Simulation summary

tetragonal CrSi₂ (space group I4/mmm), (1 1 0) surface plane, slab thickness = 4.3 Å | SevenNet-l3i5 (machine-learned potential) | surface energy σ 1.71 J m⁻²
HgCd2ZnO4 (space group P3m1), (11-20) surface, 6.9 Å film | r²SCAN (remark: doubtful: it includes the strain energy of another functional's geometry) | surface energy σ 0.62 J m⁻²
PtCu3 (space group C2/m), (010) surface, 5.4 Å film | MEAM (force field) | surface energy σ 1.69 J m⁻²
TaVC2 (space group P4/mmm), (110) surface, 10.8 Å film | r²SCAN (remark: doubtful: it includes the strain energy of another functional's geometry) | surface energy σ 1.45 J m⁻²
rutile SnO₂, (1 1 0) surface plane, slab thickness = 6.8 Å | rigid-ion Morse (force field) | surface energy σ 1.83 J m⁻²
orthorhombic TiMoCu₂ (space group Pmn2₁), (1 0 0) surface plane, slab thickness = 8.8 Å | GGA-PBE | surface energy σ 1.62 J m⁻²
orthorhombic PtNiSi₂ (space group Pmc2₁), (0 1 0) surface plane, slab thickness = 11.6 Å | PET-OMat-S (machine-learned potential) | surface energy σ 1.84 J m⁻²
cubic CsO₄Cl, (0 0 1) surface plane, slab thickness = 12.1 Å | LDA (remark: doubtful: it includes the strain energy of another functional's geometry) | surface energy σ 0.11 J m⁻²